With HSE06, we obtain for Pb2Zn2S3Te (Pm) (on the lattice of Pb2Cd2S3Te) an average nearest-neighbor distance of 2.542 Å and an average nearest-neighbor distance at the 4-coordinate Zn site of 2.581 Å.